Computed values

According to r²SCAN+U shifted to the HSE06 gap, BiMg2FeO6 (space group R3) has an ordinary-ray index of refraction at a wavelength of 589 nm of 2.31 and a c-axis refractive index at 589 nm of 2.29.